{"compound": "AgSn2Te4", "space_group": "R-3m", "method": "r2SCAN+rVV10", "plasma frequency [eV]": 3.25, "rms Fermi velocity [×10⁵ m/s]": 6.35, "resistivity times mean free path [×10⁻¹⁶ Ω m²]": 30.8, "lowest plasma frequency [eV]": 2.34, "highest plasma frequency [eV]": 3.63, "resistivity times mean free path along best axis [×10⁻¹⁶ Ω m²]": 24.8}
{"compound": "Au6Zn6Ga", "space_group": "P6/mmm", "method": "r²SCAN", "colour CIELAB (L*)": 89, "colour CIELAB (a*)": 1, "colour CIELAB (b*)": 1, "colour CIELAB (C*)": 2}
{"compound": "C11H7ClO3", "space_group": "P-1", "method": "r2SCAN+rVV10", "electron mass (at 7° from the normal to the bc plane) [m_e]": 24}
{"compound": "C₁₄H₆CaCuN₂O₈", "space_group": "P2₁/c, monoclinic", "method": "r2SCAN+rVV10", "shear modulus [GPa]": 10.4, "Young's modulus [GPa]": 27.6, "Poisson ratio": 0.33, "density [g/cm³]": 2.15, "hydrostatic bulk modulus [GPa]": 23.5, "universal anisotropy index": 6.7}